Computed values

crystal	space group	theory	remark	result
monoclinic Ru5Co2	C2/m	r²SCAN	-	largest site-resolved magnetic moment 2.06 Bohr magnetons; magnitude of the spin polarisation of the Fermi-level density of states 16 %
orthorhombic Ni4Sr8O15	Pmmm	r²SCAN	the magnetic order is undecided	largest site-resolved magnetic moment 0.83 Bohr magnetons; μ0M 0.08 T; magnitude of the spin polarisation of the Fermi-level density of states 37 %; energy gain of the FM state over the most stable alternative spin configuration 0.0 meV per magnetic atom